Computed values

We ran Stillinger-Weber (force field) on ordered Cd$_{0.8}$Zn$_{0.2}$S$_{0.6}$Se$_{0.4}$(100) (Imm2, no. 44) (film thickness 8.2 Å) and found that its surface energy is 0.87 J/m². We ran PBE on NbCoPb(110) (F$\bar{4}$3m, no. 216) (film thickness 6.3 Å) and found that its surface energy is 1.86 J/m². When the (001) surface of MgCuAl2 (Cmcm) (7.0 Å film) is calculated with PBE (remark: doubtful: it includes the strain energy of another functional's geometry), the surface energy is 1.37 J/m². We ran r2SCAN on the (110) surface of Ti4AgCu (P4/mmm) (8.2 Å film) (remark: doubtful: it includes the strain energy of another functional's geometry) and found that its surface energy is 2.11 J/m². When IrTe$_{2}$(110) (C2/m, no. 12) (film thickness 9.3 Å) is calculated with r2SCAN (remark: doubtful: it includes the strain energy of another functional's geometry), the surface energy is 1.03 J/m². When CaF2-type NiSi$_{2}$(111) (film thickness 15.6 Å) is calculated with rev-vdW-DF2 (remark: doubtful: it includes the strain energy of another functional's geometry), the surface energy is 1.25 J/m². We ran PBEsol on Mg$_{4}$Sb$_{2}$O(001) (I4/mmm, no. 139) (film thickness 7.2 Å) and found that its surface energy is 0.55 J/m². We ran MACE-MPA-0 (machine-learned potential) on Al$_{2}$SiO$_{5}$(001) (Cmcm, no. 63) (film thickness 13.6 Å) and found that its surface energy is 1.48 J/m². When ordered Sn$_{0.5}$Ge$_{0.5}$Te(11$\bar{2}$0) (R3m, no. 160) (film thickness 6.4 Å) is calculated with PBEsol, the surface energy is 0.42 J/m². When Co$_{4}$Cu(001) (Immm, no. 71) (film thickness 12.2 Å) is calculated with LDA, the surface energy is 3.20 J/m². We ran LDA on the (11-20) surface of VBC (P-6m2) (4.1 Å film) and found that its surface energy is 2.25 J/m². When the (11-20) surface of KMo2AgC2 (P-6m2) (9.3 Å film) is calculated with PBEsol, the surface energy is 1.01 J/m². When the (100) surface of LaFeGe3 (I4mm) (4.3 Å film) is calculated with SevenNet-0 (machine-learned potential), the surface energy is 0.90 J/m². When the (11-20) surface of WMo6 (R-3) (17.6 Å film) is calculated with SevenNet-0 (machine-learned potential), the surface energy is 2.67 J/m². When the (010) surface of Ge4Si3C (Cm) (5.6 Å film) is calculated with LDA (remark: doubtful: it includes the strain energy of another functional's geometry), the surface energy is 1.04 J/m². We ran MEAM (force field) on the (100) surface of NiCu2 (Immm) (3.7 Å film) and found that its surface energy is 1.54 J/m².